First-principles data

ScGaS3 [P31c] by r2SCAN+rVV10 -> exfoliation energy per unit area 20.3 meV/Å^2
1T-HfTe2 [P-3m1, no. 164] by r2SCAN+D4 -> exfoliation energy per unit area 15.0 meV/Å^2